DFT results

Compound & System & Theory & Remark & Result \\
\hline
hydrogen-terminated silicon (110) with one hydrogen atom on each outermost silicon atom & O atom (in CH3O2; bonded to H and C) of reacted HCOOH (turned into CH3O2 (with H from the slab, on Si)), coverage 0.80 per nm² & PBEsol ΔSCF on r2SCAN+rVV10 geometries & not checked against measurements; other products may be lower & O 1s binding energy shift relative to O bonded to H and C in gas-phase HCOOH -2.99 eV \\
a-InGaZnO (In:Ga:Zn = 2:1:2) & nearest metal to an H on metal at an O vacancy holding one H (charge +1) & HSE06 on r2SCAN geometries & such values missed their lab check, which had only other elements; a learned potential made the glass; some sites include a lasting rearrangement of the glass & average magnitude of C_Q = e²qQ/h for ¹¹⁵In over 4 sites where the species is In 337 MHz; unsigned quadrupolar coupling C_Q of the ¹¹⁵In nucleus, lowest value among 4 sites where the species is In 237 MHz; largest ¹¹⁵In NMR quadrupolar coupling magnitude C_Q among 4 sites where the atom in question is indium 451 MHz; 1σ width of the distribution of indium-115 quadrupolar coupling (C_Q) magnitudes over 4 In sites 109 MHz \\